First-principles data

| Compound | Symmetry | System | Method | Remark | Result |
|---|---|---|---|---|---|
| MgAl2O4 spinel | Fd-3m | Na on Mg's site | DD-RSH-CAM | a lower state may be missing; the carriers may be the host's own; a charge may not be stable; a further charge may be stable; this method missed its lab check | max. stable charge state q 1 e |
| 2H-moly disulfide | - | Co_i defect | DD-RSH-CAM | a lower state may be missing; this method missed its lab check | max. stable charge state q 2 e; minimum stable charge q_min -1 e |
| magnesium monoxide | - | Be_Mg defect | r2SCAN with HSE06 band edges | - | max. stable charge state q 1 e; minimum stable charge q_min 0.00 e |
| 3C-SiC | F-43m | interstitial Pt | DD-RSH-CAM | a lower state may be missing; a further charge may be stable; this method missed its lab check | max. stable charge state q 2 e; minimum stable charge q_min 0.00 e |
| orthorhombic zirconium(IV) oxide | Pca2_1, No. 29 | Si_O defect, Wyckoff 4a site, coordinated by 3 Zr and 1 O, mean neighbour distance 2.23 Å | r2SCAN with HSE06 band edges | a further charge may be stable | max. stable charge state q 4 e; minimum stable charge q_min -2 e |
| indium monoantimonide | - | Cu_In defect | hybrid DFT (HSE06) | a further charge may be stable; this method missed its lab check | max. stable charge state q 0.00 e |
| monoclinic InAl7N8 | Cm, No. 8 | Fe_Al defect, chemically ordered alloy, 2a site, 4 N neighbors, mean bond length 1.91 Å | hybrid DFT (HSE06) | this method missed its lab check | max. stable charge state q 1 e; minimum stable charge q_min -1 e |
| rhombohedral barium metatitanate | R3m, No. 160 | C_Ba defect | hybrid DFT (HSE06) | a further charge may be stable | max. stable charge state q 2 e; minimum stable charge q_min 0.00 e |
| hexagonal lanthanum sesquioxide | - | Rh_La defect | r2SCAN with HSE06 band edges | a charge may not be stable; the carriers may be the host's own | max. stable charge state q 6 e |
| orthorhombic hafnium zirconate | Cmmm, No. 65 | Mg_Hf defect | DD-RSH-CAM | - | max. stable charge state q 2 e; minimum stable charge q_min -2 e |
| bixbyite diindium trioxide | Ia-3, No. 206 | F_i defect | DD-RSH-CAM | a lower state may be missing; the carriers may be the host's own; a charge may not be stable; a further charge may be stable; this method missed its lab check | max. stable charge state q 1 e |
| rhombohedral IGZO | R3m, No. 160 | Li_i defect | hybrid DFT (HSE06) | a lower state may be missing; this method missed its lab check | max. stable charge state q 1 e; minimum stable charge q_min 0.00 e |
| indium mononitride | - | H_i defect | r2SCAN with HSE06 band edges | this method missed its lab check | max. stable charge state q 1 e; minimum stable charge q_min 0.00 e |
| monoclinic ScAl7N8 | Cm, No. 8 | B_N defect, chemically ordered alloy, 2a site, 4 Al neighbors, mean bond length 1.94 Å | DD-RSH-CAM | a further charge may be stable | max. stable charge state q 4 e; minimum stable charge q_min -2 e |
| In3AlAs4 | P-43m | interstitial C, an ordered alloy | DD-RSH-CAM | a charge may not be stable; a lower state may be missing; this method missed its lab check | max. stable charge state q 2 e |
| elemental silicon | - | Sr_Si defect | r2SCAN with HSE06 band edges | a charge may not be stable | max. stable charge state q 2 e |